Calculated properties

Task: estimate the r²SCAN ΔSCF on r²SCAN+rVV10 geometries result for a surface Ni atom (bonded to 5 Si, and to C of the adsorbate; 0.2 Å above the adsorbate-free surface's top heavy atom) beside reacted Mo(CO)6 (split into C5MoO5 (on Ni and Si) and CO (on Ni)) on bare NiSi (010) substrate (Pnma axes, b < a, c) (at a coverage of 0.89/nm²) (remark: its lab check passed, but had no case like this; the thin slab distorts; the surface is metastable, as it has a lower form; other products may be lower).
Answer: core-level Ni 2p3/2 binding-energy shift (relative to the substrate's own line) -0.26 eV, initial-state part of the Ni 2p3/2 shift (relative to the substrate's own line) 0.00 eV and final-state (screening) part of the Ni 2p3/2 shift (relative to the substrate's own line) -0.26 eV